| crystal | space group | system | method | static dielectric constant used in AMSET | effective polar phonon energy [meV] |
|---|---|---|---|---|---|
| orthorhombic Sc2SeS2 | Immm | - | phonons at Γ and the response to a field (r²SCAN+rVV10) | 18.3 | 43 |
| cubic RhSbTe | P213 | - | phonons at Γ and the response to a field (r²SCAN) | 29.5 | 25 |
| β-GaSe | - | temperature: 300, bands: hse06, carriers: holes, doping: 19 | phonons at Γ and the response to a field (r²SCAN+rVV10) | 8.9 | 31 |
| Bi2TeS2 | R3m | - | phonons at Γ and the response to a field (r²SCAN+rVV10) | 62.3 | 26 |
| triclinic Cu2InGaTeS3 | P1 | - | phonons at Γ and the response to a field (r²SCAN) | 11.9 | 32 |
| β-Ca3N2 | - | - | phonons at Γ and the response to a field (r²SCAN) | 15.5 | 61 |
| Sr3Ga2P4 | C2/c | - | phonons at Γ and the response to a field (r²SCAN+U) | 16.4 | 30 |
| monoclinic Ba5Ce4ZrO15 | C2/m | - | phonons at Γ and the response to a field (r²SCAN) | 33.5 | 57 |
| orthorhombic WSeS | Pnma | temperature: 300, bands: hse06, carriers: holes, doping: 19 | phonons at Γ and the response to a field (r²SCAN+rVV10) | 11.2 | 32 |
| trigonal BiGeTe3 | P-31m | - | phonons at Γ and the response to a field (r²SCAN+rVV10) | 28.4 | 14 |
| orthorhombic GeTe | - | - | phonons at Γ and the response to a field (r²SCAN+rVV10) | 23.8 | 20 |
| rhombohedral CdZnTeSe | R3m | - | phonons at Γ and the response to a field (r²SCAN+rVV10) | 10.1 | 25 |